Computed values

HSE06 run on NaHCl2 (Pnnm) finished: calculated minimum direct energy gap = 6.888 eV, hole eff. mass (directional harmonic avg.) = 1.482 m₀
DD-r²SCANH run on C6H2Br2N2O (P2_12_12_1) finished: calculated minimum direct energy gap = 4.343 eV
HSE06 run on LaSeCl (Pnma) finished: calculated minimum direct energy gap = 2.128 eV
PBE0 run on La8As4Sb3P (I4/mmm), +1.5% uniaxial strain along [001] finished: calculated minimum direct energy gap = 0.484 eV
LDA run on C20H19NO4 (P-1) finished: calculated minimum direct energy gap = 1.923 eV
rVV10 run on CBrAs (R3m) finished: calculated minimum direct energy gap = 2.598 eV
r2SCAN run on Bi2S3 (P31c), -0.8% biaxial strain in the (0001) plane finished: calculated minimum direct energy gap = 1.237 eV [lab value: Bi2S3 (Pnma): smallest direct gap 1.7 eV (electrodeposited film)]
revTPSS run on TiSi3O8 (P2/m), +1.5% biaxial strain in the (001) plane finished: calculated minimum direct energy gap = 1.215 eV